DFT results

| Crystal | Symmetry | Method | Result |
|---|---|---|---|
| orthorhombic LuGaO3 | - | r²SCAN | electrons per atom (filled shells, Lu 5d) 1.2; band centre from the valence band top (filled shells, Lu 5d) -2.48 eV; electrons per atom (filled shells, Lu 4f) 14; band centre from the valence band top (filled shells, Lu 4f) -1.50 eV; electrons per atom (filled shells, Ga 4s) 0.5; band centre from the valence band top (filled shells, Ga 4s) -5.50 eV |
| KCu2TcBr8 | P-1, #2 | r2SCAN+U+rVV10 | mean Bader basin volume (K) 22.6 Å³; mean Bader basin volume (Cu) 14.6 Å³; mean Bader basin volume (Tc) 13.9 Å³; mean Bader basin volume (Br) 34.0 Å³ |
| Li2Mg2Si4O11 | P-1 | r²SCAN | mean Bader basin volume (Li) 3.3 Å³; mean Bader basin volume (Mg) 4.9 Å³; mean Bader basin volume (Si) 2.8 Å³; mean Bader basin volume (O) 16.0 Å³ |
| BaSnTeO6 | P-31c, #163 | r²SCAN | elastic constant (C11) 204 GPa; elastic constant (C12) 99.8 GPa; elastic constant (C13) 50.7 GPa; elastic constant (C33) 105 GPa; elastic constant (C44) 34.9 GPa; elastic constant (C15) 15.5 GPa |